Calculated properties

Task: estimate the rev-vdW-DF2 on r²SCAN+rVV10 geometries result for one H2 molecule in amorphous SiO2 of low density (remark: not checked against measurements; the glass is a bond-switching model).
Answer: solution energy at the lowest site (from the free gas, negative if bound, median over 5 cells) -0.12 eV